DFT results

| Compound | Functional | Remark | Segregation energy (from the like site 5.7 Å deep, negative if this site is favored) [eV] |
|---|---|---|---|
| substitutional Hf on one Al site 2.9 Å below the Al-terminated NiAl(100) surface | rev-vdW-DF2 | this method missed its lab check on pure metals | -0.24 |